## ScTi5N4 (111) surface (space group P-1)
r²SCAN results
specific surface energy: 1.71 J/m2

## AuCd16Ge8Si8P31 (space group P1), (1-10) surface
r²SCAN results
specific surface energy: 0.74 J/m2